{"compound": "tetragonal copper zinc titanium telluride (Cu2ZnTiTe4)", "space_group": "P-42m, no. 111", "system": "temperature: 900, bands: hse06, carriers: holes, doping: 19", "method": "strained cells' stresses (r2SCAN)", "longitudinal modulus CL as entered in AMSET [GPa]": 58}
{"compound": "tetragonal Ag2CdSiTe4", "space_group": "I-42m, no. 121", "system": "temperature: 300, bands: hse06, carriers: holes, doping: 19", "method": "strained cells' stresses (r2SCAN+rVV10)", "longitudinal modulus CL as entered in AMSET [GPa]": 66}
{"compound": "monoclinic ordered CdSb0.75As0.25", "space_group": "P21, no. 4", "system": "temperature: 600, bands: hse06, carriers: electrons, doping: 19", "method": "strained cells' stresses (r2SCAN+rVV10)", "longitudinal modulus CL as entered in AMSET [GPa]": 82}
{"compound": "NaLiAg6Ni2Pd2O12", "space_group": "R3", "system": "temperature: 600, bands: hse06, carriers: electrons, doping: 19", "method": "strained cells' stresses (r2SCAN+U)", "longitudinal modulus CL as entered in AMSET [GPa]": 188}
{"compound": "cubic Ba2O6TeZn", "space_group": "Fm-3m, no. 225", "system": "temperature: 300, bands: hse06, carriers: electrons, doping: 19", "method": "strained cells' stresses (r2SCAN)", "longitudinal modulus CL as entered in AMSET [GPa]": 213}
{"compound": "rhombohedral Bi2Te3", "space_group": "R-3m", "method": "strained cells' stresses (r2SCAN+rVV10)", "longitudinal modulus CL as entered in AMSET [GPa]": 54}
{"compound": "tetragonal silver magnesium tin telluride (Ag2MgSnTe4)", "space_group": "I-4, no. 82", "system": "temperature: 900, carriers: electrons, doping: 19", "method": "strained cells' stresses (r2SCAN+rVV10)", "longitudinal modulus CL as entered in AMSET [GPa]": 59}
{"compound": "orthorhombic ordered Cd0.5Zn0.5Sb2", "space_group": "F222, no. 22", "system": "temperature: 600, bands: hse06, carriers: electrons, doping: 19", "method": "strained cells' stresses (r2SCAN+rVV10)", "longitudinal modulus CL as entered in AMSET [GPa]": 65}
{"compound": "trigonal calcium magnesium copper arsenide (Ca3Mg2Cu2As4)", "space_group": "P-3m1, no. 164", "method": "strained cells' stresses (r2SCAN)", "longitudinal modulus CL as entered in AMSET [GPa]": 123}
{"compound": "monoclinic Cl5CuTe", "space_group": "C2, no. 5", "system": "temperature: 300, bands: hse06, carriers: electrons, doping: 19", "method": "strained cells' stresses (r2SCAN+U+rVV10)", "longitudinal modulus CL as entered in AMSET [GPa]": 32}
{"compound": "Cd2NiO4", "space_group": "C2/m", "system": "temperature: 600, bands: hse06, carriers: holes, doping: 19", "method": "strained cells' stresses (r2SCAN+U)", "longitudinal modulus CL as entered in AMSET [GPa]": 192}
{"compound": "orthorhombic tin(II) sulfide", "space_group": "Ama2, no. 40", "system": "temperature: 600, bands: hse06, carriers: holes, doping: 19", "method": "strained cells' stresses (r2SCAN+rVV10)", "longitudinal modulus CL as entered in AMSET [GPa]": 51}
{"compound": "orthorhombic SbScTe3", "space_group": "Fddd, no. 70", "system": "temperature: 600, bands: hse06, carriers: holes, doping: 19", "method": "strained cells' stresses (r2SCAN)", "longitudinal modulus CL as entered in AMSET [GPa]": 57}
{"compound": "monoclinic BiSSbSe3", "space_group": "Cm, no. 8", "system": "temperature: 600, bands: hse06, carriers: electrons, doping: 19", "method": "strained cells' stresses (r2SCAN+rVV10)", "longitudinal modulus CL as entered in AMSET [GPa]": 52}
{"compound": "tetragonal copper mercury oxide (Cu2HgO2)", "space_group": "P41212, no. 92", "system": "temperature: 600, bands: hse06, carriers: holes, doping: 19", "method": "strained cells' stresses (r2SCAN+U)", "longitudinal modulus CL as entered in AMSET [GPa]": 78}
{"compound": "chalcopyrite AgInS2", "space_group": "I-42d", "system": "temperature: 600, bands: hse06, carriers: holes, doping: 19", "method": "strained cells' stresses (r2SCAN+rVV10)", "longitudinal modulus CL as entered in AMSET [GPa]": 80}